DFT results

crystal & space group & functional & formation enthalpy [eV per atom] \\
\hline
K$_3$Au$_3$Sb$_2$ & R$\bar{3}$m & rev-vdW-DF2 & -0.46 \\
Ni$_3$Sb$_2$Te$_2$ & Cm & r2SCAN+rVV10 & -0.23 \\